Calculated properties

formula, symmetry, case, theory, remark, result
polar o-phase (Pca21) Hf0.5Zr0.5O2 (001) film with 6 layers of metal ions and vacuum on both sides, -, "polar axis c, Hf and Zr in alternate planes, 1×2 cell, with 2 × (OH⁻ added on the positive face and H⁺ added on the negative face), doped with 1 Sr for Hf and 1 O vacancy per 53 Å² cell, dopants in the outermost cation layer at the polarization's positive face", r²SCAN+rVV10, not checked against measurements; includes a lasting rearrangement of the host, "dopant solution energy (rocksalt SrO consumed, monoclinic HfO2 formed) -1.259 eV per Sr"
reactant complex of the gas-phase insertion Si(CH3)3(N(CH3)2) + SiH2 → CH3N(CH3)Si(CH3)2SiH2CH3, -, multiplicity: singlet, ωB97X-D3(BJ), -, "S − ΣS(free reactants) at 298 K, 1 bar -179.8 J/(mol K); internuclear distance R(N–Si) of the additional bond between the two reactant fragments 2.01 Å; Mayer bond order of the additional N–Si bond between the two reactants 0.61; Hirshfeld partial charge summed over the first reactant's atoms 0.32 e"
"amorphous mixed oxide of indium, gallium and zinc in the atomic proportions 1:3:6", -, "Zn atom (bonded to 4 O; 3.79 Å from the defect) at an O vacancy (charge 0; the missing O was bonded to 1 Ga and 3 Zn; nearest metals Zn at 1.4 Å, Zn at 1.6 Å, Zn at 2.0 Å, Ga at 2.5 Å and Zn at 2.9 Å)", LAK on r²SCAN geometries, such values missed their lab check; a learned potential made the glass, ⁶⁷Zn quadrupolar coupling constant C_Q 38.3 MHz
adsorbed Ni monomer on fully H-capped Si(111) (one H per topmost Si), -, -, transition-state theory on PBEsol, "the same calculation in r2SCAN+rVV10 missed its lab check on barriers; the adatom is metastable, as it's lower once it enters or rearranges the surface; it lies within the top layers, so is no ordinary adatom; the prefactor is assumed, and may be tenfold off; only a scale, as the barrier is under 3 kT", jump rate per path along the easiest diffusion direction at 100 °C 6.3e+11 s⁻¹; jump rate per path along the easiest diffusion direction at 250 °C 1.8e+12 s⁻¹; jump rate per path along the easiest diffusion direction at 400 °C 3.5e+12 s⁻¹
BaCuN, C2/c, "r2SCAN structure, axes b < c < a", r²SCAN + SOC, "its Fermi surface is small, so slight doping could change this greatly; it has a gap, or nearly one, in some functional, so may be no metal", mean Fermi velocity vF 2.17 ×10⁵ m/s
dissociative electron capture by gaseous HNO to give NO + H⁻, -, -, ωB97M-V//ωB97X-D3(BJ), not checked against measurements, thermodynamic energy threshold E_thr at 0 K 1.22 eV
gas-phase dissociative electron attachment e⁻ + AlCl(OiPr) → AlCl⁻ + OiPr, -, -, B2GP-PLYP-D3(BJ)//ωB97X-D3(BJ), not checked against measurements, thermodynamic energy threshold E_thr at 0 K 2.87 eV
gas-phase abstraction Ir(EtCp)(cod) + OH → Ir(cyclo[C(CH2CH2)CHCHCHCH])(cod) + H2O, -, "cod: 1,5-cyclooctadiene", transition-state theory with Eckart tunneling on PW6B95-D3(BJ)//ωB97X-D3(BJ), "not checked against measurements; overstated, as the saddle lies below the reactants", base-10 logarithm of the limiting high-pressure rate constant k∞ in cm³ molecule⁻¹ s⁻¹ at 100 °C -10.9; base-10 logarithm of the limiting high-pressure rate constant k∞ in cm³ molecule⁻¹ s⁻¹ at 200 °C -11.4; base-10 logarithm of the limiting high-pressure rate constant k∞ in cm³ molecule⁻¹ s⁻¹ at 300 °C -11.8; base-10 logarithm of the limiting high-pressure rate constant k∞ in cm³ molecule⁻¹ s⁻¹ at 400 °C -12.0